Computed values

1. wurtzite GaN in P63mc, Al on Ga's site next to Zn on Ga's site, charge 0, spin 1/2, about C1 symmetry, nucleus: Ga with 4 N at 1.95 Å, 5.04 Å from the atom with the most spin: HSE06 hybrid DFT Voronoi spin population of the atom 0.002 electrons, atomic s spin population ρs (PAW sphere) -0.001 electrons, p-orbital spin population in the atom's PAW sphere 0.003 electrons, d contribution to the site's PAW-sphere spin magnetisation 0.002 electrons
2. w-AlN, pair made of a C-on-N substitution and a Ca-on-Al substitution (CN–CaAl), charge -1, spin 1/2, about C3v symmetry, nucleus: N with 4 Al at 1.87 to 1.90 Å, 2.86 Å from the atom with the most spin, mean of 3 alike: r²SCAN on HSE06 geometries (remark: in a test radical the isotropic part was over 25% off the all-electron value) ¹⁴N isotropic hyperfine coupling constant 9.64 MHz, axial part b of the ¹⁴N hyperfine interaction (A∥ = a_iso + 2b) 2.51 MHz
3. H3PO4-promoted aqueous-phase hydrolysis of the Si-N linkage in the SiF3-NHCH3 cluster representing SiCN, 3 additional explicit water molecules, 1 M etchant, associative mechanism: LC-ωPBE-D3(BJ)/SMD//B3LYP-D4 (remark: this method missed its lab check; ωB97M-V's Si-N barriers are far below those from measured etch rates) activation free energy at 25 °C (largest rise from the reactants or any earlier minimum) 67.2 kJ mol⁻¹, log10 of the Eyring rate constant per bond (s⁻¹) at 25 °C and 1 M etchant 1.0
4. gas-phase dissociative electron attachment e⁻ + Ag(Me-amd) → Ag + Me-amd⁻, Me-amd: N,N'-dimethylacetamidinato: CCSD(T)//ωB97X-D3(BJ) (remark: not checked against measurements) thermochemical threshold Eth(0 K) 0.27 eV